Al₆N₅P (P31m), +2.4% (0001) biaxial strain by r²SCAN → frequency of the lowest Γ-point optical mode (negative values denote imaginary frequencies) 214.2 1/cm, average lattice thermal conductivity at 300 K 54.30 W m-1 K-1, phonon thermal conductivity κph in the plane normal to c at 300 K 50.56 W m-1 K-1, κL,c(300 K) 61.78 W m-1 K-1, isotropic average of the lattice thermal conductivity tensor at 300 K in the absence of isotopic disorder 54.32 W m-1 K-1
V2Se5 (C2/c) by GGA-PBEsol → average distance between V and its 6 nearest neighbours 2.447 Å